Calculated properties

ScInN2 in Pmc21, (010) surface, 18.3 Å film | LDA | IP: 5.57 eV
Y4ZnGa3 in Pmm2, Li substituting for Ga (site 3 of 3), 1 in 12 | r2SCAN | cell length a: 4.160 angstrom | unit-cell edge length b: 4.206 angstrom | cell length c: 10.98 angstrom | average distance from the impurity site to the 2 nearest atoms: 2.610 angstrom | relative change in mean atomic volume: 0.411 %
Al2AuMg8 in Immm, no. 71 | MACE-MPA-0 (machine-learned potential) | lowest optical phonon frequency at Γ (imaginary shown as negative): 36.22 1/cm
NiPTi in Pnma, no. 62, Al substituting for Ni (Al_Ni), 1/8 substitution | r2SCAN+rVV10 (remark: doubtful: it includes the strain energy of another functional's geometry) | energy of substitution: 1.50 eV
Al6BP7 in R3m, neutral P vacancy (site 4 of 7), 56-atom cell | HSE06 | computed highest occupied to lowest unoccupied eigenvalue gap: 0.000 eV
SrAgAl2Si in Imm2 | r2SCAN | cell length a: 4.233 angstrom | unit-cell edge length b: 4.440 angstrom | cell length c: 11.07 angstrom | density ρ: 4.430 g/cm^3 | mean nearest-neighbor separation: 2.706 angstrom | min. internuclear distance: 2.512 angstrom
magnesium boron nitride in P4/mmm, no. 123, Na substituting for Mg (Na_Mg) (5-fold site), 1/24 substitution | PBEsol | computed width of the largest electronic gap close to EF: 0.467 eV | computed highest occupied to lowest unoccupied eigenvalue gap: 0.000 eV
Cd2ORb2Se2 (010) in C2/m, no. 12, slab thickness = 8.5 Å | HSE06 | surface formation energy: 0.39 J m⁻²
FSeZn (100) in C2, no. 5, slab thickness = 17.0 Å | r2SCAN | electron affinity (EA): 4.71 eV
Ba2PSb2Sc2 (100) in I4/mmm, no. 139, slab thickness = 4.9 Å | r2SCAN+SOC (remark: doubtful: it includes the strain energy of another functional's geometry) | surface formation energy: 0.61 J m⁻²
AgS4ScZr in Imma, no. 74, neutral vacant Ag site (Va_Ag), cell size N_atoms = 28 | LDA | computed width of the largest electronic gap close to EF: 0.605 eV | computed highest occupied to lowest unoccupied eigenvalue gap: 0.000 eV
plumboselite (O5Pb3Se) in Cmc2_1, no. 36, two-dimensional structure, 1 ML | HLE16 | electron affinity (EA): 2.67 eV
AgAl2Au2CuIn2Te8 in C2, no. 5 | r2SCAN+D3(BJ) | V/N: 30.5 Å³/atom
monoclinic zinc tungstate, Co substituting for Zn (Co_Zn), 1/8 substitution | CAM-B3LYP | computed width of the largest electronic gap close to EF: 7.046 eV | computed highest occupied to lowest unoccupied eigenvalue gap: 7.046 eV | net μ_spin per cell: 3 μB | max. atomic spin moment ms: 2.705 μB
Ta2WVS8 in Pmm2 | r2SCAN+D3(BJ) | net magnetic moment μ: 0.19 μB/atom
Ca2CrNbO6 (010) in P2_1/c, no. 14, slab thickness = 8.2 Å | r2SCAN (remark: not the ground state) | surface formation energy: 1.54 J m⁻²
calcium hexafluorotitanate (100) in C2/m, no. 12, slab thickness = 4.1 Å | r2SCAN | electron affinity (EA): 4.34 eV
PbSnTe2 in Amm2, no. 38, two-dimensional structure, 3 monolayers | r2SCAN+rVV10 | electron effective mass: 0.12 m_e
CHfN2Nb2 in I4mm, no. 107, F substituting for C (F_C), 1/5 substitution | PBEsol (remark: doubtful) | energy of substitution: -1.21 eV
Al2GeLa2O10Si in C2, no. 5 | HSE06 | V/N: 11.7 Å³/atom
Ge3Ir4La2Si in C222, no. 21, Zn substituting for Ge (Zn_Ge) (4-fold site), 1/9 substitution | SG4 | DOS within ~0.4 eV of EF: 0.546 states/eV per atom
zinc diphosphide (010) in Pna2_1, no. 33, slab thickness = 5.1 Å | PBEsol | surface formation energy: 1.00 J m⁻²
AgCu3 (110) in Imma, no. 74, slab thickness = 7.9 Å | r2SCAN | mean nearest-neighbor separation: 2.499 angstrom | height difference between the highest and lowest nuclei in the film: 6.774 angstrom | min. internuclear distance: 2.417 angstrom
LiNbO3-type MgTiO3 in R3c, Br substituting for O, 1 in 24 | HSE06 | energy of substitution: 5.99 eV
LaPdRuY in F-43m, no. 216 | r2SCAN | cell length a: 7.053 angstrom | density ρ: 8.239 g/cm^3 | mean nearest-neighbor separation: 3.054 angstrom | min. internuclear distance: 3.054 angstrom
ScRu2Ga2 in P4/mbm | PBEsol | DOS within ~0.2 eV of EF: 0.371 states/eV per atom
Cu3Ga8Pd2 (010) in Cmmm, no. 65, slab thickness = 6.1 Å | r2SCAN+SOC (remark: doubtful) | DOS within ~0.2 eV of EF: 0.464 states/eV per atom
CoCu3Y4 in Pmm2, no. 25, Pd substituting for Cu (Pd_Cu) (site 3 of 3), 1/12 substitution | SG4 (remark: doubtful: it includes the strain energy of another functional's geometry) | energy of substitution: -1.30 eV
zirconium tungstate in P-3m1, no. 164, two-dimensional structure, 1 ML | HSE12s+SOC | IP: 10.44 eV
SnGe5Se3Te3 in Cm | PBEsol | formation enthalpy: -0.20 eV/atom
GeSi in Pmma, no. 51 | HSE06 | computed width of the largest electronic gap close to EF: 0.917 eV | computed highest occupied to lowest unoccupied eigenvalue gap: 0.917 eV; vs observed: Si0.5Ge0.5 (alloy, amorphous): optical gap 1.45 eV (film, hydrogenated a-Si,Ge:H, about 50 at.% Ge, glow discharge, Tauc plot)
I4NbSe48Ta11 in P2, no. 3 | PET-OMat-S (machine-learned potential) | θD from elastic constants: 107.4 K